DFT results

HSE run on C15 NbCo2 in Fd-3m, +2% uniaxial strain along [111] finished: calculated energy gap = 0.00 eV [measured: unstrained NbCo2 (MgCu2 type, Fd-3m): band gap 0 eV (a metal, no gap)]
OFR2 run on indium orthophosphate (InPO₄) in Cmcm, No. 63, same cell size and shape as BiPO₄ finished: calculated energy gap = 0.81 eV [measured: unstrained InPO4 (orthorhombic, Cmcm): band gap 4.5 eV]
r2SCANh run on AlBN2 in Pmc21 finished: calculated energy gap = 5.51 eV
GGA-PBEsol run on Cd₅MgS₆ in P3m1, No. 156 finished: calculated energy gap = 1.29 eV
B1WC run on rubidium hexabromostannate(IV) (Rb₂SnBr₆) in I4/m, No. 87 finished: calculated energy gap = 2.41 eV
LDA run on AlBiO₃ in Cm, No. 8, same cell size and shape as BiGaO₃ finished: calculated energy gap = 1.99 eV
HSE run on AlSSi in R3̄m, No. 166 finished: calculated energy gap = 1.58 eV
HSEsol run on Al₂O₃S₅W₂ in P1, No. 1 (remark: doubtful) finished: calculated energy gap = 0.43 eV